Crystal & Space group & Case & Theory & Mean density of states in a window of roughly ±0.2 eV centred on E_F [states/eV per atom] \\
\hline
AuZn & P213 & (001) surface, 10.0 Å film & vdW-DF3-opt1 & 0.291 \\